Computed values

C20H11ClN2O3 in P-1, triclinic by r2SCAN+rVV10 shifted to the HSE06 gap → long-wavelength refractive index 1.93, high-frequency dielectric constant ε_∞ 3.72, n(589 nm) 1.97, long-wavelength Δn 0.483, birefringence value (Δn) at λ = 589 nm 0.628, energy at which direct absorption first reaches 1 per micrometre 1.74 eV
C16H10N4O2 in P-1 by r2SCAN+rVV10 shifted to the HSE06 gap → long-wavelength refractive index 1.87, high-frequency dielectric constant ε_∞ 3.49, n(589 nm) 1.94, long-wavelength Δn 0.315, birefringence value (Δn) at λ = 589 nm 0.367, reciprocal dispersive power 16
Fr2KHoCl6 in Fm-3m by r2SCAN+rVV10 shifted to the HSE06 gap (remark: 4f levels left out) → long-wavelength refractive index 1.66, high-frequency dielectric constant ε_∞ 2.77, n(589 nm) 1.69, reciprocal dispersive power 45, energy at which direct absorption first reaches 1 per micrometre 6.60 eV, calculated optical absorption onset relative to E_g 0.19 eV
As1 Co2 H1 O6 in P1, triclinic by r2SCAN+U shifted to the HSE06 gap → long-wavelength refractive index 2.26, high-frequency dielectric constant ε_∞ 5.10, n(589 nm) 2.46, long-wavelength Δn 0.196, birefringence value (Δn) at λ = 589 nm 0.340, energy at which direct absorption first reaches 1 per micrometre 2.58 eV